DFT results

With r2SCAN+rVV10, we obtain for RhZrTe4 (Pmn21) a net magnetic moment μ of 0.00 μ_B/atom.

Calculations on Ni2V2O7 (nickel pyrovanadate) (C2/c, no. 15) with r2SCAN+U yield a net magnetic moment μ of 0.00 μ_B/atom.

With DFT-r2SCAN, we obtain for Ni1 Pd3 Si4 (P2_1/m, no. 11) a net magnetic moment μ of 0.00 μ_B/atom.

With DFT-r2SCAN, we obtain for Ag2 Sc1 Sn1 (P4/nmm, no. 129) a net magnetic moment μ of 0.00 μ_B/atom.

With r2SCAN+U, we obtain for Ac4 Mn3 Ni1 O12 (C2/m, no. 12) a net magnetic moment μ of 0.65 μ_B/atom.

Calculations on Li6 Mn1 O4 (P-42m, no. 111) with r2SCAN+U yield a net magnetic moment μ of 0.00 μ_B/atom.

With DFT-HSE06, we obtain for Bi1 O4 Ru1 (P1, no. 1) a net magnetic moment μ of 0.00 μ_B/atom.

With DFT-r2SCAN, we obtain for In2 Si1 (Fm-3m, no. 225) a net magnetic moment μ of 0.00 μ_B/atom.